Computed values

Task: estimate the DFT (r2SCAN) result for In1 Li2 Na1 P2 (P$\bar{3}$m1).
Answer: energy of formation -0.48 eV per atom

Q: What does optB88-vdW give for Lu2NiZn (Fm-3m)?
A: The energy of formation is -0.41 eV per atom.

Task: estimate the BEEF-vdW result for ordered In$_{0.25}$Ga$_{0.25}$Al$_{0.5}$Sb$_{0.75}$As$_{0.25}$ (Cm).
Answer: energy of formation -0.19 eV per atom

Q: What does DFT (PBEsol) give for ordered Lu$_{2}$TiMg$_{0.5}$Zn$_{0.5}$N (I4/mmm)?
A: The energy of formation is -0.79 eV per atom.

Q: What does RPA@r²SCAN give for ordered Al$_{0.75}$In$_{0.25}$Te (Pm$\bar{3}$m)?
A: The energy of formation is -0.29 eV per atom.

Q: What does MACE-MPA-0 (machine-learned potential) give for ordered ZnSn$_{0.5}$Si$_{0.5}$As$_{2}$ (I$\bar{4}$)?
A: The energy of formation is -0.19 eV per atom.

Q: What does DFT (LDA) give for Ag1 Au1 In2 (Pm)?
A: The energy of formation is -0.14 eV per atom.

Task: estimate the DFT (PBEsol) result for Ba1 Ca1 Nb1 O6 Sc1 (F$\bar{4}$3m).
Answer: energy of formation -3.15 eV per atom